Computed values

Si3Ge2Sn (P3m1); mBEEF (remark: doubtful: it includes the strain energy of another functional's geometry); ΔEf 0.11 eV per atom
ZrNiAl (P6₃/mmc); vdW-DF-C09 (remark: doubtful: it includes the strain energy of another functional's geometry); ΔEf -0.57 eV per atom